First-principles data

r²SCAN+rVV10 run on methylated amorphous SiO2 (a model of SiOCH), with 2.8 Si-CH3 and 1.4 OH per nm², reaction Ru(acac)2(CO)2 → Ru(acac)2(CO)* + CO (Ru(acac)2(CO)2 = bis(acetylacetonato)dicarbonylruthenium) at a full inhibitor layer of acetic acid (bound by AcOH + OH* → C2H3O2* + H2O; 0.7 per nm²), 1.45 nm² cell (remark: one patch of a glass that a learned potential made; the slab may have a lower form) finished: reacting Ru-O distance at the transition state = 2.96 Å, reacting Ru-C distance at the transition state = 3.11 Å
transition-state theory on optB88-vdW//r²SCAN+rVV10 run on a-HfO2 slab with 6.7 surface OH per nm², HfCl4 adsorbed on a full inhibitor layer of acetylacetone (enol) (bound by Hacac + OH* → C5H7O2* + H2O; 3.3 per nm²), in-plane cell area 1.19 nm² (remark: not checked against measurements; one patch of a glass that a learned potential made; the adsorbed precursor has a lower state, perhaps behind a barrier; with estimated vibrations) finished: Arrhenius activation energy of molecular desorption (250 °C) = 0.68 eV, log10 of the rate constant of molecular desorption in s⁻¹ (150 °C) = 10.0, log10 of the rate constant of molecular desorption in s⁻¹ (250 °C) = 11.6, log10 of the rate constant of molecular desorption in s⁻¹ (350 °C) = 12.7
HSE06-D3(BJ)//r²SCAN+rVV10 run on amorphous WO3 with 4.1 OH per nm² (a model of tungsten's native oxide), reaction Ru(tmm)(CO)3 → Ru(tmm)(CO)2* + CO (Ru(tmm)(CO)3 = tricarbonyl(trimethylenemethane)ruthenium) at a full inhibitor layer of 3-hexyne (bound by hexyne + H* → C6H11*; 2.7 per nm²), less one molecule per cell,, 1.46 nm² cell (remark: not checked against measurements; from a constrained structure, not a true saddle; one patch of a glass that a learned potential made) finished: transition-state energy (relative to the separated reactants) = 1.44 eV, activation barrier (from the adsorbed state) = 2.18 eV, shift of the transition-state energy by the inhibitor (inhibited less uninhibited surface, each at its best site) = 0.39 eV
transition-state theory on rev-vdW-DF2//r²SCAN+rVV10 run on bare Cu(111), reaction Ru(PhEt)(Et-chd) → Ru(PhEt)* + Et-chd* (Ru(PhEt)(Et-chd) = (1-ethyl-1,4-cyclohexadiene)(ethylbenzene)ruthenium) at a full inhibitor layer of 3-hexyne (bound by hexyne → C6H9* + ½ H2; 2.7 per nm²), 1.48 nm² cell, gas at 10 Pa (remark: not checked against measurements; a surface atom is drawn up, over an unknown barrier; from a constrained structure, not a true saddle; the final products' energy is unknown; with estimated vibrations) finished: log10 of the net rate per site in s⁻¹, ignoring competing reactions (150 °C) = -37.2, log10 of the net rate per site in s⁻¹, ignoring competing reactions (250 °C) = -30.0, log10 of the net rate per site in s⁻¹, ignoring competing reactions (350 °C) = -25.0
rev-vdW-DF2//r²SCAN+rVV10 run on Si(100)-(2×1), with one NH2 and one H on each dimer, and every NH2 on the same side of the row, tricarbonyl(2,3-dimethylbutadiene)ruthenium adsorbed, 1.18 nm² cell (remark: not checked against measurements) finished: molecular adsorption energy (negative if bound) = -0.56 eV
rev-vdW-DF2//r²SCAN+rVV10 run on amorphous MoO3 with 4.1 OH/nm² (model of the native oxide on Mo), reaction [C2H3O2]* + MoCl5 → Cl* + [C2H3O2]MoCl4* at a full inhibitor layer of acetic acid (bound by AcOH + OH* → C2H3O2* + H2O; 4.1 per nm²), less one molecule per cell,, in-plane cell area 1.46 nm² (remark: not checked against measurements; a structure isn't fully relaxed; an unconfirmed saddle; one patch of a glass that a learned potential made; the reference layer relaxed to a lower form) finished: transition-state energy (relative to the separated reactants) = 0.41 eV
transition-state theory on rev-vdW-DF2//r²SCAN+rVV10 run on bare Ru(0001) slab, reaction NiCp2 → Ni(C5H5)* + C5H5* (NiCp2 = bis(cyclopentadienyl)nickel) at a full inhibitor layer of aniline (bound by aniline → C6H6N* + ½ H2; 1.9 per nm²), less one molecule per cell,, at a gas pressure of 10 Pa, in a 1.57 nm² simulation cell (remark: not checked against measurements; a higher saddle may lie on the way; from a constrained structure, not a true saddle; with estimated vibrations) finished: log10 of the net rate per site in s⁻¹, ignoring competing reactions (150 °C) = 4.3, log10 of the net rate per site in s⁻¹, ignoring competing reactions (250 °C) = 4.2, log10 of the net rate per site in s⁻¹, ignoring competing reactions (350 °C) = 4.2
transition-state theory on rev-vdW-DF2//r²SCAN+rVV10 run on bare W(110) slab, reaction [C8H17S]* + Mo(CO)6 → [C8H17S]Mo(CO)5* + CO at a full inhibitor layer of 1-octanethiol (bound by OctSH → C8H17S* + ½ H2; 6.1 per nm²), at a gas pressure of 10 Pa, in a 1.48 nm² simulation cell (remark: not checked against measurements; from a constrained structure, not a true saddle; the final products' energy is unknown; with estimated vibrations) finished: log10 of the net rate per site in s⁻¹, ignoring competing reactions (150 °C) = -57.5, log10 of the net rate per site in s⁻¹, ignoring competing reactions (250 °C) = -47.0, log10 of the net rate per site in s⁻¹, ignoring competing reactions (350 °C) = -39.8
transition-state theory on r²SCAN+rVV10 run on bare TiN(100), reaction [C5H7O2]* + RuCpEt(CO)2 → Et* + [C5H7O2]Ru(C5H5)(CO)2* (RuCpEt(CO)2 = dicarbonyl(cyclopentadienyl)(ethyl)ruthenium) at a full inhibitor layer of acetylacetone (enol) (bound by Hacac → C5H7O2* + ½ H2; 3.4 per nm²), 1.78 nm² cell, gas at 10 Pa (remark: not checked against measurements; from a constrained structure, not a true saddle; its electronic state is in doubt; with estimated vibrations) finished: log10 of the prefactor of the reaction from the adsorbed state in s⁻¹ (250 °C) = 12.0, log10 of the rate constant of the reaction from the adsorbed state in s⁻¹ (250 °C) = -32.4
optB88-vdW//r²SCAN+rVV10 run on hydroxylated rutile SnO2(110), with 4.7 terminal OH and 4.7 bridging OH per nm², reaction O-H* + Hf(NMe2)4 → O-Hf(NMe2)3* + HNMe2 (Hf(NMe2)4 = tetrakis(dimethylamido)hafnium), 1.29 nm² cell (remark: not checked against measurements; includes a surface proton's move; sensitive to the slab's thickness) finished: reaction energy (from the separated reactants to the adsorbed products) = -2.28 eV, reaction energy (from the separated reactants to the separated products) = -1.92 eV, desorption energy of the gaseous product = 0.35 eV
transition-state theory on rev-vdW-DF2//r²SCAN+rVV10 run on bare Mo(110) slab, (cyclopentadienyl)indium adsorbed on a full inhibitor layer of (dimethylamino)trimethylsilane (bound by SiMe3(NMe2) → SiC5H14N* + ½ H2; 2.0 per nm²), less one molecule per cell,, in-plane cell area 1.54 nm² (remark: not checked against measurements; with estimated vibrations) finished: Arrhenius activation energy of molecular desorption (250 °C) = 2.11 eV, log10 of the rate constant of molecular desorption in s⁻¹ (150 °C) = -7.7, log10 of the rate constant of molecular desorption in s⁻¹ (250 °C) = -2.8, log10 of the rate constant of molecular desorption in s⁻¹ (350 °C) = 0.4
transition-state theory on optB88-vdW//r²SCAN+rVV10 run on a-Al2O3 slab with 7.2 surface OH per nm², reaction [C2H5O]* + MoF6 → F* + [C2H5O]MoF5 at a full inhibitor layer of ethanol (bound by EtOH + OH* → C2H5O* + H2O; 5.4 per nm²), less one molecule per cell,, at a gas pressure of 10 Pa, in a 1.11 nm² simulation cell (remark: not checked against measurements; from a constrained structure, not a true saddle; one patch of a glass that a learned potential made; the slab has a lower form; with estimated vibrations) finished: log10 of the reaction probability per collision (400 °C) = -1.7
rev-vdW-DF2//r²SCAN+rVV10 run on bare cubic TaN(100), distorted, reaction Ru(acac)3 → C15H20O6Ru* + H* (by C-H scission, on the surface's metal atoms; Ru(acac)3 = tris(acetylacetonato)ruthenium), in-plane cell area 1.54 nm² (remark: r2SCAN+rVV10 missed its lab check on barriers; crowded by its periodic images; its electronic state is in doubt; the adsorbed molecule has a nearly broken bond; the ideal slab's distortion is peculiar to this cell) finished: activation barrier (from the adsorbed state) = 0.76 eV
r²SCAN+rVV10 run on (0001)-oriented wurtzite ZnO with a hydroxyl-terminated surface carrying 5.6 bridged OH groups/nm², MoO2Cl2 adsorbed on a full inhibitor layer of aniline (bound by aniline + OH* → C6H6N* + H2O; 4.9 per nm²), less one molecule per cell,, in-plane cell area 1.44 nm² (remark: not checked against measurements; includes a rearrangement of the surface; the polar slab has an unscreened field) finished: molecular adsorption energy (negative if bound) = -0.65 eV
r²SCAN+rVV10 run on bare Pt(111) slab, reaction HfCp(NMe2)3 → Hf(NMe2)3* + C5H5* (HfCp(NMe2)3 = (cyclopentadienyl)tris(dimethylamido)hafnium), in-plane cell area 1.07 nm² (remark: not checked against measurements; its electronic state is in doubt) finished: reaction energy (from the separated reactants to the adsorbed products, with the surface annealed) = -4.31 eV
optB88-vdW//r²SCAN+rVV10 run on amorphous Si3N4 with 4.3 NH2 and 4.3 NH per nm², reaction N-H* + Hf(NMe2)4 → N-Hf(NMe2)3* + HNMe2 (Hf(NMe2)4 = tetrakis(dimethylamido)hafnium) at a full inhibitor layer of pinacolborane (bound by HBpin + H* → BC6H12O2* + H2; 1.7 per nm²), less one molecule per cell,, 1.16 nm² cell (remark: not checked against measurements; crowded by its periodic images; its edge-sharing tetrahedra may be unusually reactive; one patch of a glass that a learned potential made; the slab has a lower form) finished: activation barrier (from the adsorbed state) = 0.23 eV
transition-state theory on optB88-vdW//r²SCAN+rVV10 (no better than guessing on published processes) run on bare NiAl(110) against amorphous SiO2 terminated by 4.1 OH per nm², initial uptake of tricarbonyl(trimethylenemethane)ruthenium with no inhibitor, precursor pressure at the surface 10 Pa (remark: r2SCAN+rVV10 missed its lab check on sticking probabilities; first steps on ideal surfaces, not a film's selectivity; one patch of a glass that a learned potential made; the reference surface relaxed to a lower form; the slab has a lower form; this approach missed its lab check on selectivity; uptake on NiAl(110) may be too high) finished: log10 of the uptake rate on NiAl(110) over that on SiO2 (150 °C) = 4.6
transition-state theory on r²SCAN+rVV10 run on Cu2O(100) with 5.6 bridging OH per nm² (a model of copper's native oxide), carrying the product of Mo(C6H6)2 → C12H11Mo* + H* (by C-H scission), reaction Mo(C6H6)(C6H5)* + H2 → Mo(C6H5)(H2)* + C6H6 (with the co-reactant's H-H bond parted), at a gas pressure of 10 Pa, in a 1.43 nm² simulation cell (remark: not checked against measurements; a higher saddle may lie on the way; a lower path may exist; an approximate top, which may be no true saddle; an unconfirmed saddle; the precursor's own reaction is doubtful; with estimated vibrations) finished: Arrhenius activation energy of the reaction from the adsorbed state (250 °C) = 1.45 eV, log10 of the prefactor of the reaction from the adsorbed state in s⁻¹ (250 °C) = 12.2, log10 of the rate constant of the reaction from the adsorbed state in s⁻¹ (250 °C) = -1.8, log10 of the reaction probability per collision (250 °C) = -14.9